SrCaPbBr6 [P4_2nm] by r2SCAN+rVV10 -> energy above the convex hull 45 meV per atom, E_coh 3.67 eV per atom, ρ_calc 4.13 g/cm^3, formation enthalpy with spin-orbit coupling -1.845 eV per atom
GdAl2Si2 [P-3m1] by DFT-r2SCAN -> ħω_p (intraband, unscreened) 4.43 eV, unscreened plasma energy (minimum over polarisation directions) 1.84 eV, lowest plasmon energy 15.47 eV, solar absorptance αs (opaque) 49 %, daylight transmittance of a 10 nm film 25 %, hyperbolic window width 0.21 eV